Computed values

When the exchange reaction ScH2Br(g) + AlH3(g) → ScH3(g) + AlH2Br(g) is calculated with collision-limit rate theory on ωB97M-V//ωB97X-D3(BJ) (remark: not checked against measurements; no saddle was found, and the real rate may be far lower; the pair may be trapped as a complex), the upper bound on log10(reaction probability per collision) at 100 °C (high-pressure limit) is -9.4, the upper bound on log10(reaction probability per collision) at 200 °C (high-pressure limit) is -7.5, the upper bound on log10(reaction probability per collision) at 300 °C (high-pressure limit) is -6.2 and the upper bound on log10(reaction probability per collision) at 400 °C (high-pressure limit) is -5.3.
When the exchange reaction Ta(C2H5)F4(g) + Zn(C2H5)2(g) → Ta(C2H5)2F3(g) + Zn(C2H5)F(g) is calculated with collision-limit rate theory on ωB97M-V//ωB97X-D3(BJ) (remark: not checked against measurements; no saddle was found, and the real rate may be far lower; one step's saddle wasn't found in DFT), the upper bound on log10(reaction probability per collision) at 100 °C (high-pressure limit) is -8.7, the upper bound on log10(reaction probability per collision) at 200 °C (high-pressure limit) is -6.9, the upper bound on log10(reaction probability per collision) at 300 °C (high-pressure limit) is -5.7 and the upper bound on log10(reaction probability per collision) at 400 °C (high-pressure limit) is -4.9.